Calculations on the reaction HF(g) → F(surface) + 1/2 H2(g) on Si(111):F with one F on every top-layer Si atom, plus 6.9 adsorbed F per nm² (cell area 1.15 nm²) with r2SCAN+rVV10 (remark: this method missed its lab check on metals; a rebuilt layer, which a real surface needn't reach) yield an avg. reaction energy, zero to current coverage of -1.15 eV. Calculations on I migration by the interstitial mechanism in TiSi2 (space group Cmcm) (at rest I takes a site of Si and pushes that atom out, in the slowest direction, along [010]) with PBEsol + harmonic transition-state theory on rescaled r2SCAN geometries and vibrations (remark: not checked against measurements; the lowest interstitial has a host atom off its site, which may take a high barrier to reach; the small cell strains the interstitial, raising its energy; the small cell strains the saddle, raising its energy; a lower path may have been missed; most of the impurity would be trapped at vacancies, so a measured diffusivity would be lower; reaching this path from the most stable site may cost more) yield a common logarithm of the diffusion constant in m² s⁻¹ at 100 °C of -47.2, a common logarithm of the diffusion constant in m² s⁻¹ at 400 °C of -29.0, a common logarithm of the diffusion constant in m² s⁻¹ at 800 °C of -20.6, an activation energy for diffusion from the Arrhenius slope at 400 °C of 3.02 eV and a log10 of the diffusion pre-exponential factor D_0 (m²/s) at 400 °C of -6.4. Calculations on substitutional Mn solute on the Os site at the (0001) deformation fault (I2) in osmium (space group P6₃/mmc) with PBEsol on r2SCAN geometries (remark: not checked against measurements; this method finds another magnetic state) yield a segregation energy at the site closest to the fault plane (negative = bound) of 0.084 eV. With DFT (r2SCAN), we obtain for bulk GaSb (F-43m) in which 3.12% of the gallium sites are occupied by carbon (impurity density 5.5×10²⁰ cm⁻³) (neutral dopant superlattice, r2SCAN+rVV10 cell parameters of the undoped host) a mean Δa/a_0 (free cell) of -0.417 % and a linear lattice strain per unit dopant concentration of -7.59 Å3.